First-principles data

Task: estimate the HSE result for trigonal ordered Ga0.25Al0.75Se (P3m1, No. 156).
Answer: cell volume per atom 27.7 Å³ per atom

Task: estimate the r²SCAN result for orthorhombic BeTiBO4 (Pnma, No. 62).
Answer: cell volume per atom 8.2 Å³ per atom